DFT results

Co(0001): C2H2* → 2 CH* by RPBE//rev-vdW-DF2 → forward activation barrier from the adsorbed reactant 1.28 eV, transition-state level on the energy profile, with the gas-phase reactant as zero -0.80 eV
amorphous 1:1:4 indium-gallium-zinc oxide, Zn atom (bonded to 4 O; 3.42 Å from the defect) at an O vacancy holding one H (charge +1; as H on metal; the missing O was bonded to 1 Ga and 2 Zn; nearest metals Ga at 1.7 Å, Zn at 1.9 Å, Zn at 2.9 Å, Ga at 3.4 Å and Zn at 3.4 Å) by HSE06 on r2SCAN geometries (remark: such values missed their lab check; a learned potential made the glass) → ⁶⁷Zn quadrupole coupling constant (C_Q) -18.9 MHz
bare Rh(111), C atom (bonded to 2 H and 2 C; C-C 1.52 Å) of intact adsorbed BuSH, coverage 1.01 per nm² by r2SCAN ΔSCF on r2SCAN+rVV10 geometries (remark: not checked against measurements; at best metastable, as a reacted form is lower) → core-level C 1s binding-energy shift (relative to C bonded to 2 H and 2 C in gaseous BuSH, 1.52 and 1.53 Å from its heavy neighbours, after adding the adsorbate-free surface's work function) -0.95 eV, initial-state part of the C 1s shift (relative to C bonded to 2 H and 2 C in gaseous BuSH, 1.52 and 1.53 Å from its heavy neighbours, after adding the adsorbate-free surface's work function) 1.10 eV, final-state (screening) part of the C 1s shift (relative to C bonded to 2 H and 2 C in gaseous BuSH, 1.52 and 1.53 Å from its heavy neighbours, after adding the adsorbate-free surface's work function) -2.05 eV
amorphous 2:1:1 indium-gallium-zinc oxide, O atom (bonded to 3 In; 2.93 Å from the defect) at an O vacancy holding one H (charge -1; as H on metal; the missing O was bonded to 3 In and 1 Zn; nearest metals In at 2.0 Å, In at 2.1 Å, Zn at 2.3 Å, In at 2.5 Å and Zn at 3.3 Å) by DFT-r2SCAN (remark: not checked against measurements; a learned potential made the glass; it may ionize in a larger cell; metals trap two of the electrons, and in HSE06 such forms are almost never as stable as charge +1; includes a lasting rearrangement of the glass; without the cell's charged background, about 0.2 eV higher per unit of positive charge; with the core hole its sign may differ) → initial-state ΔBE(O 1s) vs. the O mean in the defect-free film -0.47 eV, O 1s BE shift (initial state only, same atom, defective minus pristine) 0.08 eV